Calculated properties

| Compound | Symmetry | System | Theory | Result |
|---|---|---|---|---|
| orthorhombic MoW2Si6 | No. 21 | - | r2SCAN | lattice constant a 4.582 Å; lattice constant b 7.941 Å; lattice constant c 6.600 Å |
| tetragonal tin nitride | No. 141 | indium dopant on a tin site (In(Sn)) (6-fold site), 1 in 12 | r2SCAN | lattice constant a 6.410 Å; lattice constant c 9.054 Å; mean distance from the doped site to its 6 nearest neighbours 2.243 Å; change in volume per atom 0.550 % |